- 3C-silicon carbide, Sr$_{\mathrm{Si}}$ defect: r2SCAN nearest-neighbor Sr-C distance (charge state +1) 2.33 Å, off-center displacement of Sr (charge state +1) 0.12 Å, nearest-neighbor Sr-C distance (charge state -1) 2.28 Å, off-center displacement of Sr (charge state -1) 0.21 Å